compound & symmetry & case & theory & computed energy band gap [eV] \\
\hline
rhombohedral BiSbSeTe$_2$ & R3m & 2D sheet, 2-layer-thick film & HSE06@PBE & 0.66 \\
monoclinic Cd$_3$Hg$_3$Be$_2$Zn$_4$S$_{12}$ & Cm & - & DFT-r2SCAN & 1.18 \\